Simulation summary

When rhombohedral RuCo<sub>2</sub>Ni<sub>2</sub> (R-3m) (+0.8% (0001) biaxial strain) is calculated with HISS (remark: doubtful), the energy relative to the unstrained cell is 1.405 meV/atom and the mean in-plane stress, positive in tension is 2.180 GPa. When orthorhombic GaAl<sub>2</sub>N<sub>3</sub> (Imm2) (20 GPa) is calculated with DFT (PBEsol), the volume is 9.9 Å³ per atom. We ran DFT (PBEsol) on Li2ScO2F (P-3m1) and found that its shear modulus (Hill average) is 60.45 GPa, its Young's modulus (Hill average) is 150.4 GPa, its elastic constant C11 is 252.1 GPa, its elastic constant C12 is 67.87 GPa and its elastic constant C13 is 33.93 GPa. When rhombohedral MgTiN<sub>2</sub> (R-3m) is calculated with BLYP, the calculated band gap is 0.39 eV. When cubic SrCaAuP (F-43m) is calculated with DFT (PBEsol), the bulk modulus is 55 GPa. When tetragonal Zr<sub>5</sub>Co (P4/mmm) (with the lattice vectors of Ti<sub>5</sub>Co) is calculated with PBEsol+SOC, the density of states within about 0.2 eV of the Fermi level is 0.896 states/eV per atom. When cubic Ag<sub>3</sub>PSe<sub>4</sub> (P-43m) is calculated with DFT (PBEsol), the bulk modulus is 58 GPa. When tetragonal NbVPd<sub>2</sub> (P4/mmm) is calculated with AM05, the volume is 14.7 Å³ per atom. When cubic HfTi<sub>3</sub>CN<sub>3</sub> (Pm-3m) (with the lattice vectors of HfZr<sub>3</sub>CN<sub>3</sub>) is calculated with hybrid DFT (HSE06), the calculated band gap is 0.00 eV. We ran DFT (PBEsol) on trigonal SnHg<sub>5</sub>Se<sub>5</sub>Te (P3m1) and found that its bulk modulus is 66 GPa. We ran DFT (r2SCAN) on monoclinic Ca<sub>3</sub>YSc<sub>2</sub>Pt<sub>6</sub> (C2) and found that its volume is 21.1 Å³ per atom. When NiSi2 (Fm-3m) is calculated with hybrid DFT (HSE06), the density of states within about 0.2 eV of the Fermi level is 0.239 states/eV per atom and the mean Fermi velocity is 7.614 10⁵ m/s.